Calculated properties

Compound	Space group	Method	ΔH$_{f}$ [eV per atom]
V$_{4}$CrRu$_{5}$	P4/mmm, tetragonal	r2SCAN	-0.24
RbKAsCl$_{6}$	P312, trigonal	r2SCAN+rVV10	-1.39